DFT results

According to r2SCAN+rVV10, monoclinic I₈K₂Pb₃ (space group C2/m, no. 12) has a K0 of 12 GPa. According to r2SCAN+rVV10, rhombohedral Cu₃Pt₄ (space group R3̄m, no. 166) has a K0 of 237 GPa. According to r2SCAN, monoclinic B₂La₄N₅ (space group C2/m, no. 12) has a K0 of 138 GPa. According to r2SCAN+rVV10, tetragonal BiCaMg (space group I4/mmm, no. 139) has a K0 of 43 GPa.